First-principles data

With harmonic transition-state theory on r2SCAN+rVV10//rev-vdW-DF2, we obtain for the H-transfer step from adsorbed CH2CNHCH2 to the Co(0001) surface, CH2CNHCH2* → CH2CNHCH* + H* (remark: the same calculation in rev-vdW-DF2 missed its lab check on barriers) a log10 of the forward rate constant in s⁻¹ (200 °C) of 9.4, a log10 of the forward rate constant in s⁻¹ (300 °C) of 10.1, a log10 of the forward rate constant in s⁻¹ (400 °C) of 10.5 and a log10 of the backward rate constant in s⁻¹ (300 °C, per site at unit coverages) of 8.0.
Calculations on gaseous FeCl3⁻ (quintet, anion of: iron trichloride) with ωB97X-D3(BJ) yield a Fe-Cl distance (center to ligand) of 2.236 Å and a Cl-Fe-Cl angle of 120 degrees.
Calculations on Ti_Si at the (112)[1-10] symmetric tilt grain boundary in C11b MoSi2 (0.82 nm² per solute atom) with DFT-PBEsol (remark: not checked against measurements) yield a Rice-Wang change in the work of separation per solute atom (negative if embrittling) (solute at its most stable site on either fracture surface) of 0.24 eV.
With r2SCAN+rVV10//rev-vdW-DF2, we obtain for the loss of one H atom from adsorbed CH3N(CH)CH2CH2N(CH3)CH3 to the Al/Co-terminated CoAl(110) surface, leaving CH3N(CH)CH2CH2N(CH2)CH3* and H* (remark: not checked against measurements; the slab's lower magnetic state isn't used) a reaction energy (each species adsorbed separately) of -0.45 eV.
With DFT-r2SCAN, we obtain for an O atom (neighbours Zn at 1.96 Å (which has 4 O), Ga at 2.03 Å (5 O), In at 2.13 Å (5 O), In at 2.29 Å (6 O); 2.71 Å from the defect) at an O vacancy (charge +2; the missing O was bonded to 1 In, 1 Ga and 2 Zn; nearest metals Zn at 2.2 Å, Zn at 2.4 Å, In at 2.4 Å, Ga at 3.0 Å and In at 3.6 Å) in amorphous InGaZnO4 (remark: such values missed their lab check; a learned potential made the glass; includes a lasting rearrangement of the glass; the sign means little, as η is near 1) a quadrupole coupling C_Q of ¹⁷O of 1.97 MHz and a field-gradient asymmetry η of 0.90.
Calculations on the aqueous cleavage of the Si-N bond of Si(NH2)3-N(SiH3)2 (a cluster model of silicon nitride) by acid hydrolysis with H3O⁺ (3 further explicit waters, etchant at 1 mol/L, associative path) with LC-ωPBE-D3(BJ)/SMD//B3LYP-D4 (remark: this method missed its lab check) yield a Gibbs energy of the third intermediate relative to the separated reactants (adduct, 25 °C) of -101.3 kJ/mol, a Gibbs energy of the fourth intermediate relative to the separated reactants (adduct, 25 °C) of -32.8 kJ/mol, a Gibbs energy of the fifth transition state relative to the separated reactants (H transfer, 25 °C) of -26.7 kJ/mol, a Gibbs energy of the fifth intermediate relative to the separated reactants (adduct, 25 °C) of -36.9 kJ/mol, a Gibbs energy of the sixth transition state relative to the separated reactants (Si-N breaks, 25 °C) of -27.8 kJ/mol and a Gibbs energy of the product complex relative to the separated reactants (25 °C) of -104.4 kJ/mol.
With r2SCAN+rVV10, we obtain for nitrogen adsorbed on Ir(111) at a coverage of 0.25 monolayer (remark: the added element's arrangement is assumed) a work function of 5.8 eV.
Calculations on the polar orthorhombic Pca2_1 phase of HfO2 with 12.5% of its cations replaced by Y plane by plane in adjacent planes normal to its a axis and 3.12% of its O sites vacant for charge compensation (fully relaxed (zero stress), Hf28Y4O62 supercell, single ferroelectric domain, Voigt axes 1 ∥ long lattice vector and 3 ∥ P counted from fluorite) with r2SCAN+rVV10 (remark: not checked against measurements) yield a piezoelectric constant d33 of -2.3 pm/V, a piezoelectric constant d31 of 0.4 pm/V, a piezoelectric constant d32 of -2.8 pm/V, a piezoelectric constant d15 of -0.3 pm/V, a piezoelectric constant d24 of 9.9 pm/V and a piezoelectric constant d33,f of a clamped film (along c) of -3.05 pm/V.
Calculations on gaseous RhI(CO)4 with ωB97X-D3(BJ) yield a dipole moment of 3.51 D.
Calculations on the (N_i + H_i) complex in w-AlN (charge -1, spin 1/2, about Cs symmetry, nucleus: Al with 5 N at 1.92 to 1.99 Å, 1.94 Å from the atom with the most spin, mean of 2 alike) with r2SCAN on HSE06 geometries (remark: this charge is never the stable one) yield a quadrupole coupling eQVzz/h of ²⁷Al of 3.91 MHz and a net spin on the atom (in its Voronoi cell) of 0.003 electrons.
With r2SCAN-D4/SMD//B3LYP-D4, we obtain for the splitting of the germanium model compound GeH(GeH3)2-GeH3 at the Ge-Ge bond by the OH⁻ anion in water (microsolvated by 3 additional H2O, c(etchant) = 1 mol/L, direct path without an adduct) (remark: this method missed its lab check; the change with temperature is unreliable; ωB97M-V's barriers for Ge and SiGe are far above those from measured etch rates) a log10 of the Eyring rate per bond in s⁻¹ (80 °C, 1 mol/L of etchant) of -3.4.
Calculations on Al-doped SiGe (F-43m, 8.7×10²⁰ cm⁻³, 3.7% of Si sites substituted) (ordered alloy, neutral dopants in a periodic supercell, undoped r2SCAN lattice parameters, without SOC) with HSE06 on r2SCAN geometries (remark: this method missed its lab check) yield a calculated change in the band gap on doping (between the host-like band edges) of -0.105 eV.
Calculations on a Si_i center in cristobalite-like GeSe2 (I-42d) with DD-RSH-CAM (remark: this charge state isn't settled) yield a distance from the Si atom to its nearest neighbour, Se (charge +4) of 2.34 Å, a distance from the Si atom to its nearest neighbour, Se (charge +2) of 2.56 Å, a distance from the Si atom to its nearest neighbour, Se (charge +1) of 2.22 Å, a distance from the Si atom to its nearest neighbour, Se (charge 0) of 2.24 Å, a distance from the Si atom to its nearest neighbour, Se (charge -1) of 2.24 Å and a distance from the Si atom to its nearest neighbour, Se (charge -2) of 2.21 Å.
With HSE06-D3(BJ)//r2SCAN+rVV10, we obtain for the ligand transfer F* + Si(CH3)4 → CH3* + SiF(CH3)3, which hands CH3 to a top Al atom (originally bonded to 2 O and 2 F) on non-crystalline Al2O3 with 7.2 F atoms per square nanometre (surface area of 1.11 nm² per cell) (remark: r2SCAN+rVV10 missed its lab check on barriers; a higher saddle may lie on the way; one patch of a glass that a learned potential made; the surface is metastable, as it has a lower form) an activation barrier (from the adsorbed state) of 1.44 eV, a transition-state energy (relative to the separated reactants) of 0.88 eV, a reverse barrier (from the adsorbed products) of 1.06 eV and an overall barrier (largest rise from any state to a later one, desorption included) of 1.44 eV.
Calculations on the elementary step TiF2* + * → TiF* + F* on Al3Ti(110) with Al termination with r2SCAN+rVV10//rev-vdW-DF2 (remark: the same calculation in rev-vdW-DF2 missed its lab check) yield an activation barrier from the adsorbed reactant of 0.98 eV.
With a collision-limit estimate on ωB97M(2)//PBE0-D3(BJ), we obtain for the gas-phase reaction Ge(NMe2)2(OiPr)2 → Ge(NMe2)2(OiPr) + OiPr (remark: not checked against measurements) a log10 of an upper bound on the high-pressure rate constant in s⁻¹ (200 °C) of -23.0, a log10 of an upper bound on the high-pressure rate constant in s⁻¹ (300 °C) of -15.2 and a log10 of an upper bound on the high-pressure rate constant in s⁻¹ (400 °C) of -9.8.
With DFT-r2SCAN, we obtain for antipolar orthorhombic (Pbca) HfO2 (clamped to the polar phase's (101) plane at -2% biaxial strain, in its own lowest orientation) (remark: not checked against measurements) an energy relative to the polar Pca21 film of -25.4 meV per formula unit.
Calculations on an O atom (in ClMoO2; bonded to Mo) of the adsorbed product of the step MoO2Cl2 → MoO2Cl* + Cl* on bare Pt(111) slab (surface concentration Γ = 0.94 nm⁻²) with r2SCAN on r2SCAN+rVV10 geometries (remark: the program warned about the relaxation's electronic state; the product may have lower forms) yield a Bader charge of O (ground state) of -0.77 e, a Bader charge of O (with the core hole, counting its charge) of -0.56 e and an adsorbate's gain of Bader electrons with the core hole (which overstates the charge transfer) of 0.81.
With harmonic transition-state theory on optB88-vdW//rev-vdW-DF2, we obtain for the reaction Mo(N(CH3)2)4* → Mo(N(CH3)2)3* + N(CH3)2* on Mo(110) precovered with 9.1 NH per nm² (in-plane cell area 1.75 nm²) (remark: the same calculation in rev-vdW-DF2 missed its lab check on clean surfaces' barriers; the barrier may be too high, as the path starts above the reactants' lowest state; the layer rearranges into a higher form than its reference, and a lower one may exist; may be too fast, as any rise to the separated fragments isn't counted) a log10 of the reaction probability per collision from the gas (300 °C, if the layer doesn't block it) of -6.1.
Calculations on P at the [1-210](20-21) STGB in hcp Ru (tilt axis [1-210], boundary plane (20-21)) (0.72 nm² per solute atom) with DFT-r2SCAN (remark: only its sign was checked against measurements; the host has moments that may be an artifact) yield a Rice-Wang change in the work of separation per solute atom (negative if embrittling) (solute left where the cleavage finds it) of -1.19 eV and a change in the work of separation per area (solute left where the cleavage finds it) of -0.27 J/m².
Calculations on the elementary step SiClF* + * → SiF* + Cl* on Mo5Si3(110) with Si termination with r2SCAN+rVV10//rev-vdW-DF2 (remark: the same calculation in rev-vdW-DF2 missed its lab check) yield an activation barrier from the adsorbed reactant of 0.94 eV.
With LC-ωPBE-D3(BJ)/SMD//B3LYP-D4, we obtain for the aqueous cleavage of the B-O bond of [B(OH)3-OSiH3]⁻ (a cluster model of borosilicate glass) by water (3 further explicit waters, in pure water, dissociative path) (remark: this method missed its lab check) a Gibbs energy barrier at 25 °C (largest rise from the reactants or any minimum reached first) of 46.1 kJ/mol and a log10 of the Eyring rate per bond in s⁻¹ (25 °C, in pure water) of 4.7.
Calculations on Al(N(CH3)2)Br adsorbed on Al-terminated γ-TiAl(110) with rev-vdW-DF2 yield a shortest bond from adsorbate Al to surface Ti of 2.61 Å, a shortest bond from adsorbate Al to surface Al of 2.73 Å, a shortest bond from adsorbate N to surface Al of 2.03 Å, a Al-Br bond length within the adsorbate of 2.35 Å, a Al-N bond length within the adsorbate of 1.97 Å and a C-N bond length within the adsorbate of 1.48 Å.
Calculations on the reaction Ge2H6(g) → Ge2H5* + H* (dissociative adsorption) at two neighbouring top atoms (bare Si and bare Si) on otherwise H-passivated Si(111) surface (A = 1.15 nm² per surface cell) with transition-state theory on HSE06-D3(BJ)//r2SCAN+rVV10 (remark: r2SCAN+rVV10 missed its lab check on barriers) yield a log10 of the rate constant of crossing the barrier in s⁻¹ (from the adsorbed state, 800 °C) of 11.7 and a log10 of the rate constant of crossing the barrier in s⁻¹ (from the adsorbed state, 1000 °C) of 11.7.